Computed values

1. Cd$_4$S$_3$Se (space group C2/m, No. 12), (010) face, thickness t = 3.9 Å: DFT (PBEsol) surface energy 0.48 J/m²
2. α-B (space group R-3m), Pt substituting for B (7-fold site), 1 in 48: PET-OMat-S (machine-learned potential) substitution energy 2.86 eV
3. Zr$_2$N$_2$Te (space group P6$_3$/mmc, No. 194): HSE06 hybrid DFT density of states within about 0.2 eV of the Fermi level 0.056 states/eV per atom
4. SrNi2F6 (space group P-31m), (11-20) surface, 5.2 Å film: HSE06 hybrid DFT largest spin moment on one atom 1.754 μB
5. Ca3Zn (space group Cmcm), neutral B interstitial, 24-atom cell, Ca-rich: AM05 (remark: doubtful: it includes the strain energy of another functional's geometry) formation energy 1.11 eV
6. Mg$_3$Y$_3$Cu$_2$Ga intermetallic (space group P-62m, No. 189), (10-10) face, thickness t = 19.3 Å: HSE06 hybrid DFT (remark: doubtful: it includes the strain energy of another functional's geometry) surface energy 1.25 J/m²
7. Pb$_4$Sn$_3$S$_5$Se$_2$ (space group Cm, No. 8), neutral Li interstitial defect (Li$_{\mathrm{i}}$), 42-atom simulation cell: HSE06 hybrid DFT calculated widest gap near the Fermi level 0.335 eV, calculated gap between filled and empty levels 0.000 eV
8. HfO$_2$ (hafnium oxide) (space group P4$_2$/nmc, No. 137), (101) face, thickness t = 8.8 Å: DFT (PBEsol) surface energy 1.23 J/m²
9. HfZr$_3$S$_4$Se$_4$ (space group P3, No. 143), Sb atom occupying a S lattice site (Sb$_{\mathrm{S}}$) (next to 1 Hf and 2 Zr), 1 out of 12: DD-RSH-CAM net spin moment of the cell 1 μB, largest spin moment on one atom 0.300 μB
10. BaZnAl$_2$ intermetallic (space group R-3m, No. 166): r2SCAN+D3(BJ)-ATM volume 25.8 Å³ per atom
11. Ti2NiAl (space group I4/mmm), neutral Al vacancy, 32-atom cell: DFT (PBEsol) (remark: doubtful: it relaxed to a cell whose proportions differ from the given one's by over 8%) density of states within about 0.4 eV of the Fermi level 1.079 states/eV per atom
12. MgAg$_2$Cu intermetallic (space group I-4m2, No. 119), neutral Mg-site vacancy (V$_{\mathrm{Mg}}$), 36-atom simulation cell: OFR2 density of states within about 0.4 eV of the Fermi level 0.303 states/eV per atom
13. YbCr$_2$Si$_2$ (ytterbium chromium silicide) (space group I4/mmm, No. 139), (100) face, thickness t = 7.4 Å: DFT-LDA (remark: doubtful; 4f moments left out) density of states within about 0.2 eV of the Fermi level 1.079 states/eV per atom, spin polarisation near the Fermi level 4.90 %, largest spin moment on one atom 1.046 μB
14. Ta3NbV (space group C2/m): OFR2 density of states within about 0.2 eV of the Fermi level 1.466 states/eV per atom
15. YScAgIn (space group F-43m), neutral Sc vacancy, 32-atom cell, from the pure elements: r2SCAN meta-GGA formation energy 1.84 eV
16. Sr$_2$Mn$_2$SnO$_8$ (strontium manganese tin oxide) (space group C2/m, No. 12), (110) face, thickness t = 5.2 Å: HSE06 hybrid DFT magnetic moment 0.46 μB per atom